[Ce(HO₂)₃(H₂O)₄]+ in aqueous media, roughly bicapped square antiprismatic, singlet, ligand bound by 3 O and 3 OH, protonated at coordinated O ×3; ligand, in any protonation state: peroxide; B3LYP-D4/C-PCM with no outer waters; Ce–O(ligand) bond length: 2.224 angstrom; shortest bond length from Ce to the ligand's OH: 2.542 Å; longest bond length from Ce to the ligand's OH: 2.558 Å; shortest bond distance between cerium and an aqua ligand: 2.566 angstrom; length of the longest cerium–water bond: 2.594 angstrom